Computed values

Crystal & Space group & Method & Result \\
\hline
triclinic C6H16CaN14O10 & P-1 & HSE & computed minimum vertical gap between the valence and conduction bands 2.32 eV; computed Eg^SOC 2.29 eV \\
RbCu2ZrCl8 & P-1 & r²SCAN+U+rVV10 & average volume per atom 26.4 Å3/atom \\
CaAlB3O7 & Cmme & r²SCAN & elastic stiffness C44 128 GPa; elastic stiffness C55 104 GPa; elastic stiffness C66 99.6 GPa \\
orthorhombic HfNbSb & Pnma & r²SCAN & computed VBM–CBM gap 0.00 eV \\
Mg3ZrAu4 & P4/mmm & r²SCAN & elastic stiffness C11 125 GPa; elastic stiffness C12 85.3 GPa; elastic stiffness C13 90.3 GPa; elastic stiffness C33 124 GPa; elastic stiffness C44 61.2 GPa; elastic stiffness C66 53.6 GPa \\
tetragonal AuInO4Ra2 & P4/mmm & r²SCAN shifted to the HSE06 gap & absorption threshold for vertical transitions at α = 1 μm⁻¹ 3.61 eV; computed energy difference ΔE (absorption onset minus band gap) 0.97 eV; absorption threshold for vertical transitions at α = 10 μm⁻¹ 4.39 eV; direct-transition absorption coefficient α(589 nm) 0.00 per μm; maximum theoretical PV efficiency for a 0.5-micrometer-thick absorber (direct absorption only) 1.2 % \\
orthorhombic Mn4P4Ti3 & Immm & r²SCAN & elastic stiffness C44 97.8 GPa; elastic stiffness C55 97.1 GPa; elastic stiffness C66 105 GPa \\
tetragonal Ga2PtZr2 & P4/mbm & r²SCAN & CIELAB lightness 76; a* -1; CIE b* -1; CIELAB chroma C* 2 \\